DFT results

According to GGA-PBEsol, Dy2FeN3 in Immm has a K0 of 194 GPa.
According to r2SCAN+rVV10, monoclinic Mg2Sn2Sb3P in C2 has a K0 of 46 GPa.
At the r2SCAN+D4 level, orthorhombic SiTe in Cmc21 shows a K0 of 26 GPa.
According to r2SCAN+rVV10, AgCuHgSnTe4 in I-4 has a K0 of 48 GPa.
At the r²SCAN level, tetragonal Cu2MgO4 in I41/a shows a K0 of 145 GPa.
According to r²SCAN, tetragonal Cr8Ru in I4/mmm has a K0 of 129 GPa.
At the r²SCAN level, orthorhombic YIrGe in Pnma shows a K0 of 144 GPa.
According to r2SCAN+rVV10, monoclinic AuAsTe in C2/m has a K0 of 44 GPa.
According to r²SCAN, tetragonal Li4Ag4Au in I4/mmm has a K0 of 60 GPa.
According to r²SCAN, monoclinic Ba2Ru3O8 in C2/m has a K0 of 119 GPa.
At the r2SCAN+rVV10 level, rhombohedral La2TeI2 in R-3m shows a K0 of 23 GPa.
At the r2SCAN+rVV10 level, tetragonal Cd4TeSeS2 in I-42m shows a K0 of 55 GPa.